| formula | symmetry | case | method | result |
|---|---|---|---|---|
| GaB$_{3}$N$_{2}$P$_{2}$ | #8 | sulfur-on-phosphorus substitution (S$_\text{P}$) (3-fold site), sublattice concentration 1/8 | PBE+D3(BJ) | a 11.39 Å; unit-cell parameter b 3.056 Å; unit cell dimension c 5.290 Å; mean dopant-site bond length (CN = 3) 1.902 Å; change in average atomic volume 0.073 % |
| Ta$_{2}$NbVC$_{2}$ | #156 | titanium-on-vanadium substitution (Ti$_\text{V}$) (site 1 of 2), 16.7% Ti-doped | DFT (PBE) | a 3.083 Å; unit cell dimension c 19.49 Å; mean dopant-site bond length (CN = 3) 2.145 Å; change in average atomic volume 0.537 % |